Simulation summary

## ordered Al0.5Ga0.5Te [Cm], (001) plane strained biaxially by -3%
TM results
orientationally averaged effective hole mass (harmonic average): 0.370 m₀

## GaAl5P4Sb2 [Cm]
rSCAN results
orientationally averaged effective hole mass (harmonic average): 0.315 m₀

## ordered Mg0.625Zn0.375S [Pm]
PBEsol results
orientationally averaged effective hole mass (harmonic average): 0.585 m₀

## C7H8S [P21], (010) plane strained biaxially by +2.4%
rVV10 results
orientationally averaged effective hole mass (harmonic average): 6.391 m₀
energy relative to the unstrained structure: 0.295 meV atom⁻¹
average in-plane stress (tensile positive): 0.185 GPa